CuNiInSb (space group #6), 1 + 1 superlattice by DFT-PBEsol => density of states within about 0.4 eV of the Fermi level 0.448 states/eV per atom
ThAu (space group #63) by DFT-PBEsol => volume 25 Å³/atom
AgNbO3 (space group R-3c) by PBE0@PBE => theoretical band gap 4.0 eV; vs expt.: AgNbO3 (phase not stated): band gap 2.7 eV
CaH$_2$ (space group #225) by DFT-PBEsol (remark: doubtful) => longitudinal speed of sound in a polycrystal 7.034 km/s, transverse speed of sound in a polycrystal 4.233 km/s, elastic Debye temperature 594.9 K